Simulation summary

We ran PBEsol in Quantum ESPRESSO on r2SCAN+rVV10 geometries on an MFM capacitor at 0 V (ferroelectric: Pca21 HfO<sub>2</sub> (001), both electrodes: Si-terminated CoSi<sub>2</sub> (001)) (ferroelectric: 8 cation layers, single domain, electrodes: fluorite-type CoSi<sub>2</sub> strained to the ferroelectric, interfaces: abrupt, polarization reference: cubic fluorite) (remark: not checked against measurements; the electrode is strained by up to 5.6%) and found that its electric field across the film thickness (negative when opposing the polarisation) is -0.1 MV/cm. We ran RPBE on r2SCAN+rVV10 geometries on tetragonal (P4mm) BaTiO<sub>3</sub>(001) sandwiched between short-circuited Cr(001) electrodes (16 cation planes thick, ending in TiO2 below and BaO above, bcc Cr strained to fit the film, abrupt single-domain model, polarized away from the top interface, reached by spontaneous reversal from the opposite polarity) (remark: not checked against measurements; carriers spilled into the film in r2SCAN+rVV10, so barriers and fields reflect a pinned band edge, not the interface) and found that its electric field across the film thickness (negative when opposing the polarisation) is 1.7 MV/cm. When a shorted capacitor of polar (Pca21) HfO2 (001) between Ti-ended TiN(111) electrodes (10 cation planes thick, rock-salt TiN strained to fit the film, abrupt single-domain model, polarization counted from cubic fluorite) is calculated with RPBE on r2SCAN+rVV10 geometries (remark: not checked against measurements), the electric field across the film thickness (negative when opposing the polarisation) is 0.4 MV/cm. When the short-circuited Ru(0001)/Pca2_1-Hf<sub>0.5</sub>Zr<sub>0.5</sub>O<sub>2</sub>(111)/Ru(0001) heterostructure (6 cation planes thick, ordered alloy, hcp Ru strained to fit the film, abrupt single-domain model, polarization counted from cubic fluorite, with Mg in place of all the outermost cations and 1 O removed for each outermost cation at its top interface, polarized toward the top interface) is calculated with r2SCAN+rVV10 (remark: not checked against measurements), the electric field across the film thickness (negative when opposing the polarisation) is 3.8 MV/cm. We ran r2SCAN+rVV10 on a short-circuited RuAl(110)/Hf<sub>0.5</sub>Zr<sub>0.5</sub>O<sub>2</sub>(001)/RuAl(110) capacitor with a ferroelectric Pca2_1 film (8 cation planes, ordered alloy, CsCl-type RuAl matched to film, abrupt, single domain, P from cubic fluorite, O added at 1/2 per outermost cation at the top interface, polarized away from the top interface) (remark: not checked against measurements) and found that its electric field across the film thickness (negative when opposing the polarisation) is 0.2 MV/cm. When a ferroelectric Pca2_1 Hf<sub>0.5</sub>Zr<sub>0.5</sub>O<sub>2</sub>(001) film sandwiched between Ti-terminated TiN(111) electrodes under short-circuit conditions (8 cation planes across the film, ordered alloy, misfit taken up by straining the rock-salt TiN, abrupt single-domain approximation, P measured from cubic fluorite, 1/2 F inserted per terminal cation at the top interface, upward polarization) is calculated with r2SCAN+rVV10 (remark: not checked against measurements; sensitive to spin), the electric field across the film thickness (negative when opposing the polarisation) is -0.8 MV/cm. We ran RPBE on r2SCAN+rVV10 geometries on a shorted capacitor of polar (Pca21) Hf0.5Zr0.5O2 (111) between Pt(111) electrodes (6 cation planes thick, ordered alloy, fcc Pt strained to fit the film, abrupt single-domain model, polarization counted from cubic fluorite, with 1 O removed for each outermost cation at its top interface, polarized toward the top interface) (remark: not checked against measurements; an electrode reconstructed; the film became polar in the plane at an interface) and found that its electric field across the film thickness (negative when opposing the polarisation) is -5.9 MV/cm. We ran PBEsol on r2SCAN+rVV10 geometries on the short-circuited TiN(111)/wz-ZnO(0001)/TiN(111) heterostructure with each electrode terminated by its N plane (8 cation layers thick, rock-salt TiN strained to match the film, single domain) (remark: not checked against measurements; an electrode reconstructed; an interface reacted; a band edge may be pinned at the Fermi level) and found that its electric field across the film thickness (negative when opposing the polarisation) is -1.7 MV/cm. We ran PBEsol on r2SCAN+rVV10 geometries on the short-circuited Mo(110)/Pca2_1-Hf<sub>0.5</sub>Zr<sub>0.5</sub>O<sub>2</sub>(001)/Mo(110) heterostructure (8 cation planes thick, ordered alloy, bcc Mo strained to fit the film, abrupt single-domain model, polarization counted from cubic fluorite, with Hf in place of all the outermost cations at its top interface, polarized toward the top interface) (remark: not checked against measurements) and found that its electric field across the film thickness (negative when opposing the polarisation) is -0.2 MV/cm. We ran LDA on r2SCAN+rVV10 geometries on the short-circuited TaC(111)/wz-Ga<sub>0.67</sub>Sc<sub>0.33</sub>N(0001)/TaC(111) heterostructure with each electrode terminated by its C plane (idealized single-domain stack with sharp interfaces, film of 8 cation planes with minority cations ordered in zigzag chains, its in-plane lattice imposed on TaC (NaCl prototype)) (remark: not checked against measurements) and found that its electric field across the film thickness (negative when opposing the polarisation) is 1.5 MV/cm. We ran PBEsol on r2SCAN+rVV10 geometries on a shorted capacitor of polar (Pca21) Hf0.5Zr0.5O2 (001) on Ti-ended TiN(111) and under W(110) (8 cation planes thick, ordered alloy, rock-salt TiN and bcc W strained to fit the film, abrupt single-domain model, polarization counted from cubic fluorite, polarized toward the top interface) (remark: not checked against measurements) and found that its electric field across the film thickness (negative when opposing the polarisation) is 5.1 MV/cm. We ran LDA on r2SCAN+rVV10 geometries on tetragonal (P4mm) BaTiO<sub>3</sub>(001) sandwiched between short-circuited Pt(001) electrodes (film of 17 cation planes ending in BaO, fcc Pt taking the film's in-plane lattice, abrupt single-domain model, one complete Ca layer replacing the outermost cations at the top interface, top interface at the tail of P) (remark: not checked against measurements) and found that its electric field across the film thickness (negative when opposing the polarisation) is 0.4 MV/cm. We ran LDA on r2SCAN+rVV10 geometries on a (001) slab of ZrO<sub>2</sub> in the monoclinic P21/c phase between shorted Rh(110) capacitor plates (thickness 8 cation planes, lattice fixed to that of the polar phase, twofold (a) axis along the long axis of the polar phase, fcc Rh electrodes matched to the film, abrupt single-domain) (remark: not checked against measurements) and found that its magnitude of E<sub>⊥</sub> in the film is 0.0 MV/cm. When a shorted capacitor of polar (Pca21) Hf0.5Zr0.5O2 (001) on Ti-ended TiN(111) and under Ir(111) (8 cation planes thick, ordered alloy, rock-salt TiN and fcc Ir strained to fit the film, abrupt single-domain model, polarization counted from cubic fluorite, polarized away from the top interface) is calculated with LDA on r2SCAN+rVV10 geometries (remark: not checked against measurements; the top electrode is strained by up to 6.9%; the film became distorted at an interface), the electric field across the film thickness (negative when opposing the polarisation) is -8.0 MV/cm. When a (001)-oriented SrRuO<sub>3</sub>/P4mm-PbTiO<sub>3</sub>/SrRuO<sub>3</sub> heterostructure with RuO<sub>2</sub>-terminated electrodes under short-circuit boundary conditions (17 cation layers, PbO-terminated, cubic perovskite SrRuO<sub>3</sub> electrodes clamped to the film's in-plane lattice, abrupt interfaces, single-domain state, La-terminated top interface (all outermost film cations replaced), downward polarization away from the top interface) is calculated with r2SCAN+rVV10 (remark: not checked against measurements; sensitive to spin; carriers spilled into the film in r2SCAN+rVV10, so barriers and fields reflect a pinned band edge, not the interface), the electric field across the film thickness (negative when opposing the polarisation) is -2.6 MV/cm. When the short-circuited Mo(110)/Pca2_1-ZrO<sub>2</sub>(001)/Mo(110) heterostructure (N = 8 cation planes, bcc Mo electrodes strained to the film lattice, abrupt monodomain model, P from the cubic (Fm-3m) fluorite reference, top interface modified by −1/2 O and +1/2 F per outermost cation, P toward the top interface) is calculated with LDA on r2SCAN+rVV10 geometries (remark: not checked against measurements), the electric field across the film thickness (negative when opposing the polarisation) is 0.8 MV/cm. We ran LDA on r2SCAN+rVV10 geometries on wurtzite Zn<sub>0.67</sub>Mg<sub>0.33</sub>O(0001) sandwiched between short-circuited Mo-terminated MoN(0001) electrodes (8 cation monolayers, ordered supercell with zigzag chains of the less abundant cation, NiAs-type MoN strained to match the film in-plane, single-domain) (remark: not checked against measurements; an interface reacted; carriers spilled into the film in r2SCAN+rVV10, so barriers and fields reflect a pinned band edge, not the interface) and found that its electric field across the film thickness (negative when opposing the polarisation) is -2.0 MV/cm. We ran r2SCAN+rVV10 on a shorted capacitor of polar (Pca21) Hf0.5Zr0.5O2 (001) between O-ended RuO2(100) electrodes (8 cation planes thick, ordered alloy, rutile RuO2 strained to fit the film, abrupt single-domain model, polarization counted from cubic fluorite, with 1 O added for each outermost cation at its top interface, polarized away from the top interface) (remark: not checked against measurements; sensitive to spin) and found that its electric field across the film thickness (negative when opposing the polarisation) is -10.4 MV/cm. When a wurtzite Al<sub>0.67</sub>Sc<sub>0.33</sub>N(0001) capacitor with short-circuited Mo(110) electrodes (8 cation planes thick, ordered alloy with zigzag chains of the rarer cation, bcc Mo strained to fit the film, abrupt single-domain model, with Nb in place of the metal of the electrode's first plane at its top interface, polarized toward the top interface) is calculated with TASK on r2SCAN+rVV10 geometries (remark: not checked against measurements), the electric field across the film thickness (negative when opposing the polarisation) is 1.9 MV/cm. We ran LDA on r2SCAN+rVV10 geometries on the short-circuited W(110)/Pca2_1-Hf<sub>0.5</sub>Zr<sub>0.5</sub>O<sub>2</sub>(001)/W(110) heterostructure (8 cation planes thick, ordered alloy, bcc W strained to fit the film, abrupt single-domain model, polarization relative to cubic fluorite, Ta replacing the metal in the top electrode's first plane, P pointing away from the top interface) (remark: not checked against measurements) and found that its electric field across the film thickness (negative when opposing the polarisation) is 3.3 MV/cm. We ran LDA on r2SCAN+rVV10 geometries on a shorted capacitor of wurtzite ZnO (0001) between Ti-ended TiC(111) electrodes (8 cation planes thick, rock-salt TiC strained to fit the film, single domain) (remark: not checked against measurements; the electrode is strained by up to 5.7%; an interface reacted; sensitive to the k-mesh; a band edge is near the Fermi level in r2SCAN+rVV10, so carriers may spill into the film) and found that its electric field across the film thickness (negative when opposing the polarisation) is 7.8 MV/cm. We ran RPBE on r2SCAN+rVV10 geometries on a (001) slab of HfO<sub>2</sub> in the monoclinic P21/c phase between shorted Pt(110) capacitor plates (thickness 8 cation planes, lattice fixed to that of the polar phase, twofold (a) axis along the long axis of the polar phase, fcc Pt electrodes matched to the film, abrupt single-domain) (remark: not checked against measurements; the electrode is strained by up to 6.2%; an electrode reconstructed) and found that its magnitude of E<sub>⊥</sub> in the film is 0.0 MV/cm. We ran r2SCAN+rVV10 on the short-circuited TiN(111)/wz-Al<sub>0.67</sub>Sc<sub>0.33</sub>N(0001)/TiN(111) heterostructure with each electrode terminated by its Ti plane (8 cation planes thick, ordered alloy with zigzag chains of the rarer cation, rock-salt TiN strained to fit the film, single domain, with Y in place of all the outermost cations at its top interface, polarized toward the top interface) (remark: not checked against measurements; the electrode is strained by up to 5.6%; an interface reacted) and found that its electric field across the film thickness (negative when opposing the polarisation) is 1.7 MV/cm. When tetragonal (P4mm) PbZr<sub>0.5</sub>Ti<sub>0.5</sub>O<sub>3</sub>(001) sandwiched between short-circuited Rh(001) electrodes (17 cation layers thick, (Zr,Ti)O<sub>2</sub>-terminated, ordered alloy, fcc Rh electrodes strained to the film, abrupt single-domain model) is calculated with PBEsol on r2SCAN+rVV10 geometries (remark: not checked against measurements; the electrode is strained by up to 6.0%), the electric field across the film thickness (negative when opposing the polarisation) is -2.6 MV/cm. When a (0001) slab of GaN in the wurtzite structure between the MoO<sub>2</sub> faces of shorted SrMoO<sub>3</sub>(001) electrodes (monodomain film of 8 cation layers, SrMoO<sub>3</sub> in the cubic perovskite structure strained to match it, abrupt interfaces) is calculated with r2SCAN+rVV10 (remark: not checked against measurements; a band edge is near the Fermi level in r2SCAN+rVV10, so carriers may spill into the film), the electric field across the film thickness (negative when opposing the polarisation) is -6.6 MV/cm. When a shorted capacitor of wurtzite Al0.67Sc0.33N (0001) between Co(0001) electrodes (8 cation planes thick, ordered alloy with zigzag chains of the rarer cation, hcp Co strained to fit the film, abrupt single-domain model) is calculated with RPBE on r2SCAN+rVV10 geometries (remark: not checked against measurements; an electrode reconstructed), the electric field across the film thickness (negative when opposing the polarisation) is 0.5 MV/cm. We ran self-consistent HSE06 on r2SCAN+rVV10 geometries on a shorted capacitor of wurtzite GaN (0001) between Rh(111) electrodes (8 cation planes thick, fcc Rh strained to fit the film, abrupt single-domain model) (remark: not checked against measurements; a hybrid is unreliable in the metal) and found that its electric field across the film thickness (negative when opposing the polarisation) is 0.3 MV/cm. When a shorted capacitor of tetragonal (P4mm) KNbO3 (001) between Co-ended CoAl(001) electrodes (16 cation planes thick, ending in NbO2 below and KO above, CsCl-type CoAl strained to fit the film, abrupt single-domain model, polarized toward the top interface, reached by spontaneous reversal from the opposite polarity) is calculated with RPBE on r2SCAN+rVV10 geometries (remark: not checked against measurements; sensitive to the k-mesh; carriers spilled into the film in r2SCAN+rVV10, so barriers and fields reflect a pinned band edge, not the interface), the electric field across the film thickness (negative when opposing the polarisation) is -1.7 MV/cm. When a short-circuited IrAl(110)/HfO<sub>2</sub>(001)/IrAl(110) capacitor with a ferroelectric Pca2_1 film (single-domain film of 8 cation layers, sharp interfaces, IrAl (CsCl structure) strained to the film lattice, P relative to cubic fluorite) is calculated with RPBE on r2SCAN+rVV10 geometries (remark: not checked against measurements; sensitive to the k-mesh), the electric field across the film thickness (negative when opposing the polarisation) is 1.6 MV/cm. When a ferroelectric Pca2_1 Hf<sub>0.5</sub>Zr<sub>0.5</sub>O<sub>2</sub>(001) film sandwiched between W-terminated WN(0001) electrodes under short-circuit conditions (single-domain ordered-alloy film of 8 cation layers, abrupt interfaces, NiAs-type WN coherently strained to the film, cubic fluorite as the polarization reference) is calculated with TASK on r2SCAN+rVV10 geometries (remark: not checked against measurements; the electrode is strained by up to 7.2%; sensitive to spin), the electric field across the film thickness (negative when opposing the polarisation) is 0.9 MV/cm. When a RhAl(001)/PbZr<sub>0.5</sub>Ti<sub>0.5</sub>O<sub>3</sub>(001)/RhAl(001) capacitor (P4mm film, Rh-terminated electrodes) under short-circuit boundary conditions (17 cation planes thick, ending in (Zr,Ti)O2, ordered alloy, CsCl-type RhAl strained to fit the film, abrupt single-domain model) is calculated with TASK on r2SCAN+rVV10 geometries (remark: not checked against measurements; the electrode is strained by up to 5.2%; carriers spilled into the film in r2SCAN+rVV10, so barriers and fields reflect a pinned band edge, not the interface), the electric field across the film thickness (negative when opposing the polarisation) is -4.9 MV/cm. We ran r2SCAN+rVV10 on a shorted capacitor of tetragonal (P4mm) PbZr0.5Ti0.5O3 (001) between Ru(0001) electrodes (11 cation planes thick, ending in PbO, ordered alloy, hcp Ru strained to fit the film, single domain) (remark: not checked against measurements; an interface reacted) and found that its electric field across the film thickness (negative when opposing the polarisation) is 3.1 MV/cm.